formula; symmetry; system; theory; remark; isotropic ¹⁷⁷Hf hyperfine coupling a [MHz]; axial ¹⁷⁷Hf hyperfine coupling b (A∥ = a + 2b) [MHz]
hafnium zirconium oxide HfZrO4; Pc, monoclinic; carbon dopant on an oxygen site next to a hydrogen interstitial defect, polar orthorhombic phase, Hf and Zr in alternate (001) planes, charge 0, spin 1/2, on the O site with 2 Hf and 1 Zr at a mean 2.11 Å, about C1 symmetry, nucleus: Hf with 6 O at 2.07 to 2.23 Å, 1 C at 2.15 Å and 1 H at 2.54 Å, 2.15 Å from the atom with the most spin; DD-PBE0 on HSE06 geometries; "this charge is never the stable one; the isotropic part lacks core polarization"; -23.9; 1.37
o-HfO2; Pca2_1, orthorhombic; fluorine dopant on an oxygen site, charge 0, spin 1/2, on the O site with 3 Hf at a mean 2.10 Å, about C1 symmetry, nucleus: Hf with 7 O at 2.06 to 2.22 Å, 3.38 Å from the atom with the most spin; r2SCAN on HSE06 geometries; "hardly checked against measurements for such a metal; this charge is never the stable one; the electron may be partly the host's own; the orbital term is left out, and may be large; the isotropic part lacks core polarization"; 26.8; -0.93
HfSiO4; I41/amd; F on O's site, charge 0, spin 1/2, about Cs symmetry, nucleus: Hf with 8 O at 2.11 to 2.26 Å, 4.82 Å from the atom with the most spin; DD-PBE0 on HSE06 geometries; "this charge is never the stable one; the isotropic part lacks core polarization"; 18.1; 1.22